Computed values

| formula | system | functional | remark | result |
|---|---|---|---|---|
| bare Ru(0001) | reaction Hf(NEtMe)4 → C12H31HfN4* + H* (by C-H scission; Hf(NEtMe)4 = tetrakis(ethylmethylamido)hafnium) at a full inhibitor layer of (dimethylamino)trimethylsilane (bound by SiMe3(NMe2) → SiC5H14N* + ½ H2; 1.9 per nm²), 1.57 nm² cell, gas at 10 Pa | transition-state theory on r2SCAN+rVV10 | not checked against measurements; an unconfirmed saddle; the inhibitors move aside, over an unknown barrier; with estimated vibrations | Arrhenius activation energy of the reaction from the adsorbed state (250 °C) 0.46 eV; log10 of the prefactor of the reaction from the adsorbed state in s⁻¹ (250 °C) 9.7; log10 of the rate constant of the reaction from the adsorbed state in s⁻¹ (250 °C) 5.3; log10 of the reverse rate constant in s⁻¹ (250 °C) 5.0; log10 of the reaction probability per collision (250 °C) -9.4 |
| Cu (111), bare | reaction Hf(NMe2)4 → C8H23HfN4* + H* (by C-H scission; Hf(NMe2)4 = tetrakis(dimethylamido)hafnium) at a full inhibitor layer of 1,3-dimethylimidazol-2-ylidene (bound by IMe → C5H7N2* + ½ H2; 3.4 per nm²), 1.48 nm² cell, gas at 10 Pa | transition-state theory on rev-vdW-DF2//r2SCAN+rVV10 | not checked against measurements; its electronic state is in doubt; the inhibitors move aside, over an unknown barrier; with estimated vibrations | Arrhenius activation energy of the reaction from the adsorbed state (250 °C) 1.99 eV; log10 of the rate constant of the reaction from the adsorbed state in s⁻¹ (250 °C) -9.2; log10 of the reaction probability per collision (250 °C) -23.5 |
| hydroxylated (1̄11) surface of monoclinic ZrO₂, with 4.5 bridging OH groups per nm² | reaction O-H* + Hf(MeCp)2Me(OMe) → O-Hf(MeCp)2Me* + MeOH (Hf(MeCp)2Me(OMe) = methoxo(methyl)bis(methylcyclopentadienyl)hafnium), 1.33 nm² cell, gas at 10 Pa | transition-state theory on HSE06-D3(BJ)//r2SCAN+rVV10 | r2SCAN+rVV10 missed its lab check on sticking probabilities; a lower path may exist; includes a rearrangement of the surface | Arrhenius activation energy of the reaction from the adsorbed state (250 °C) 0.53 eV; log10 of the rate constant of the reaction from the adsorbed state in s⁻¹ (250 °C) 8.5 |
| OH-terminated amorphous Al₂O₃ (7.2 OH nm⁻²) | reaction O-H* + Ru(EtCp)2 → O-Ru(EtCp)* + EtCpH (Ru(EtCp)2 = bis(ethylcyclopentadienyl)ruthenium) at a full inhibitor layer of acetylacetone (enol) (bound by Hacac + OH* → C5H7O2* + H2O; 3.6 per nm²), less one molecule per cell,, 1.11 nm² cell, gas at 10 Pa | transition-state theory on rev-vdW-DF2//r2SCAN+rVV10 | not checked against measurements; an unconfirmed saddle; one patch of a glass that a learned potential made; the slab has a lower form; with estimated vibrations | Arrhenius activation energy of the reaction from the adsorbed state (250 °C) 2.83 eV; log10 of the rate constant of the reaction from the adsorbed state in s⁻¹ (250 °C) -15.4; log10 of the reverse rate constant in s⁻¹ (250 °C) 10.7; log10 of the reaction probability per collision (250 °C) -28.5 |